compound  space group  method  net magnetization [μB/atom]
monoclinic Cu2ZnPdO4  C2/c, No. 15  r2SCAN  0.0